First-principles data

Q: What does rev-vdW-DF2 give for the decomposition of surface-bound AlBr2 to surface-bound AlBr and bromine adatom on Mo(110) (remark: this method puts whole depositions too far uphill)?
A: The reaction energy (each species adsorbed separately) is -0.80 eV.

Task: estimate the ωB97M-V/SMD//B3LYP-D4 result for the aqueous reaction of water with the SiO2 model cluster SiF3-OSiH3 that breaks the Si–O bond (no added explicit waters, c(etchant) = 1 mol dm⁻³, via an associative pathway) (remark: this method missed its lab check).
Answer: gas-phase electronic part of the Gibbs energy barrier at 25 °C 100.6 kJ/mol, continuum solvation part of the Gibbs energy barrier at 25 °C -12.2 kJ/mol, zero-point part of the Gibbs energy barrier at 25 °C -1.3 kJ/mol, thermal enthalpy part of the Gibbs energy barrier at 25 °C -3.5 kJ/mol and entropic (-TΔS) part of the Gibbs energy barrier at 25 °C 28.4 kJ/mol

Q: What does hybrid DFT (HSE06) give for Tc on Ge's site in rutile GeO2 (P42/mnm) (charge 0, spin 3/2, about D2h symmetry, nucleus: Ge with 6 O at 1.86 to 1.91 Å, 3.46 Å from the atom with the most spin, mean of 4 alike)?
A: The quadrupole coupling eQVzz/h of ⁷³Ge is 20.2 MHz, the field-gradient asymmetry η is 0.59, the net spin on the atom (in its Voronoi cell) is 0.003 electrons, the net s spin on the atom (in its PAW sphere) is 0.001 electrons, the net p spin on the atom (in its PAW sphere) is 0.002 electrons and the net d spin on the atom (in its PAW sphere) is 0.001 electrons.

Task: estimate the PBEsol ΔSCF on r2SCAN+rVV10 geometries result for a C atom (in C10H24N3W; bonded to N and 3 C; one of 2 alike) of reacted W(NtBu)2(NMe2)2 (split into C10H24N3W (on Al and N) and C2H6N (on Al)) on bare (10-10) face of AlN (adsorbed at an areal density of 0.59/nm²) (remark: its lab check passed, but had no case like this; other products may be lower).
Answer: core-level C 1s binding energy (from the vacuum level of the adsorbate-free surface, calibrated to one measured line) 291.34 eV

Q: What does hybrid DFT (HSE06) give for near-interfacial oxygen vacancy in the GeO2/Ge(001) system (0.4 Å from interface 1 in a-GeO2, coordinated by 2 Ge) (remark: one site in one model; this method missed its lab check)?
A: The isotropic Ge-73 hyperfine coupling of the atom with the most spin (charge state +1) is -198.3 MHz.

Task: estimate the hybrid DFT (HSE06) result for the P_Si–V_Si center in 4H-SiC (one Si(h) and one Si(k) site, total magnetic moment 3 μB in charge state 0 and 2 μB in charge state -1, metastable configuration for charge 0) (remark: such values missed their lab check).
Answer: relaxation energy (charge 0, from the geometry of charge -1) 0.29 eV, Huang Rhys factor (charge 0, from the geometry of charge -1) 4.3, effective phonon energy (charge 0, along the 0/-1 configuration coordinate) 57 meV, relaxation energy (charge -1, from the geometry of charge 0) 0.28 eV, Huang Rhys factor (charge -1, from the geometry of charge 0) 4.1 and effective phonon energy (charge -1, along the 0/-1 configuration coordinate) 57 meV

Task: estimate the optB88-vdW//rev-vdW-DF2 result for Al(C2H5)3 adsorbed on Al/Ir-terminated IrAl(110) precovered with 9.8 F per nm² (1.02 nm² cell) (remark: the same calculation in rev-vdW-DF2 missed its lab check on clean surfaces; the surface itself rearranges; an adsorbed state may be short-lived; it may split as it lands; the layer has a lower arrangement that the search missed; the search may have missed a lower arrangement of the layer; may include a further rebuilding of the surface).
Answer: adsorption energy (negative if bound) -2.23 eV

Task: estimate the r2SCAN+rVV10 result for the reaction O-Zr(MeCp)2(OMe)* + NH3 → O-Zr(MeCp)2(NH2)* + MeOH (co-reactant's ligand exchange; following O-H* + Zr(MeCp)2Me(OMe) → O-Zr(MeCp)2(OMe)* + CH4; the grafted Zr is bonded to one O of the surface) on (101) face of α-cristobalite (SiO2) bearing 4.9 single silanols (≡Si–OH) per square nanometre (lateral cell size 1.63 nm²) (remark: this method missed its lab check on barriers).
Answer: activation barrier (from the adsorbed state) 0.57 eV, transition-state energy (relative to the separated reactants) 0.05 eV, reverse barrier (from an intermediate) 0.40 eV and overall barrier (largest rise from any state to a later one, desorption included) 1.31 eV